Computed values

clean Cu(111), reaction HfCp(NMe2)3 → C11H22HfN3* + H* (by C-H scission; HfCp(NMe2)3 = (cyclopentadienyl)tris(dimethylamido)hafnium) at a full inhibitor layer of (dimethylamino)dimethyl(octyl)silane (bound by SiMe2(nOct)(NMe2) → SiC12H28N* + ½ H2; 1.3 per nm²), less one molecule per cell,, 1.48 nm² surface unit cell | r2SCAN+rVV10 | transition-state Bader charge of the reacting Cu atom 0.05 e | transition-state Bader charge of the reacting C atom 0.59 e | transition-state Bader charge of the reacting H atom -0.26 e